Calculated properties

[PBEsol + Boltzmann transport] Al-terminated θ-CuAl2(110) roughened by 0.5 monolayer of its own atoms on random lattice sites, mean of 2 samples, cut with its top layer 1.35 Å above the next (Al) layer, termination variant 1, 163 Å² surface cell (remark: the same calculation in r2SCAN missed its lab check on pure metals): degree of diffuse electron scattering, 1 - p (0 when purely specular) = 0.901, excess resistivity × film thickness per surface, thick-film limit, mean over current directions = 11.24 μΩ cm nm, thickness-normalized surface resistivity contribution, Δρ·t per surface, thick film, [001] current direction = 10.52 μΩ cm nm, thickness-normalized surface resistivity contribution, Δρ·t per surface, thick film, [1-10] current direction = 11.97 μΩ cm nm
[r2SCAN-D4//ωB97X-D3(BJ)] gas-phase reaction e + GaF2Br → GaF2 + Br⁺ + 2e (remark: not checked against measurements): thermodynamic threshold energy at 0 K = 15.35 eV
[HSE] AlN (wurtzite), B content 20.8% of cation sites, single-domain, fully relaxed Al38B10N48 supercell, one special quasi-random structure (remark: not checked against measurements): e33 = 1.14 C/m2, e31 = -0.43 C/m2, e15 = -0.17 C/m2, effective thin-film piezoelectric coefficient e31,f = -0.77 C/m2
[r²SCAN] single N-for-O substitution in amorphous-phase InGaZnO4, O site originally coordinated by Zn (1.91 Å) and three In (2.16, 2.16, 2.29 Å), E_F at the CBM, referenced to ½N2 and ½O2 (remark: a learned potential made the glass; not checked against measurements, and a related check on crystals missed; a single hole may be bound too weakly; one site in one model): E^f (q = 0) = 4.95 eV
[r²SCAN] polar orthorhombic (Pca21) HfO2 with Al on 6.25% of the cation sites and V on 6.25% of the cation sites, zero external stress, random alloy modelled by one Hf28Al2V2O64 SQS (remark: not checked against measurements): tr(ε_∞)/3 = 4.81
[LAK on r2SCAN geometries] glassy In2O3, In atom (bonded to 5 O at 2.06 to 2.32 Å), quenched sample no. 3, free of defects (remark: such values missed their lab check, which had only other elements; a learned potential made the glass): ¹¹⁵In quadrupolar coupling constant C_Q = -183 MHz
[HSE06 on r2SCAN geometries] GaN in P6_3mc, wurtzite-type, uniaxial tensile stress ∥ [2-1-10] added to a fixed isotropic tension of 2 GPa, cell otherwise relaxed, stress and strain taken from the prestressed state (remark: on a coarse k-mesh that may miss the band edges): bandgap at the r2SCAN peak stress = 1.64 eV
[LAK] BaCu2P4 in Fddd, crystal structure from r²SCAN, cell edges a, b, c in order of increasing length: ballistic-limit conductance per cross-sectional area, current crossing the (001) plane = 0.0502 ×10¹⁵ S/m², ballistic-limit conductance per cross-sectional area, current crossing the (100) plane = 0.0467 ×10¹⁵ S/m², ballistic-limit conductance per cross-sectional area, current crossing the (010) plane = 0.0515 ×10¹⁵ S/m², ballistic-limit conductance per cross-sectional area, current crossing the (110) plane = 0.0502 ×10¹⁵ S/m², ballistic-limit conductance per cross-sectional area, current crossing the (101) plane = 0.0477 ×10¹⁵ S/m², ballistic-limit conductance per cross-sectional area, current crossing the (011) plane = 0.0527 ×10¹⁵ S/m²